{"formula": "tetragonal Ga2S2Se", "sg": "I4_1md, no. 109", "case": "V_Ga^{0}, calculated in a cell of 40 atoms", "xc": "r²SCAN+D4", "computed energy gap between occupied and unoccupied states [eV]": 0.995}
{"formula": "rhombohedral InGa4Al2As7", "sg": "R3m, no. 160", "case": "Sn_Al (site 2 of 2), sublattice concentration 1/8", "xc": "HSE06 hybrid DFT", "computed energy gap between occupied and unoccupied states [eV]": 0.000}
{"formula": "monoclinic SnGeSeTe", "sg": "Pm, no. 6", "case": "Se_Te^{0}, calculated in a cell of 32 atoms", "xc": "DFT (PBEsol)", "computed energy gap between occupied and unoccupied states [eV]": 0.084}
{"formula": "cubic Ba2UZnO6", "sg": "Fm-3m, no. 225", "case": "U_Ba^{0}, calculated in a cell of 40 atoms", "xc": "HISS", "computed energy gap between occupied and unoccupied states [eV]": 3.264, "total spin magnetic moment of the cell [μB]": 4, "largest single-site spin moment (m_max) [μB]": 0.925}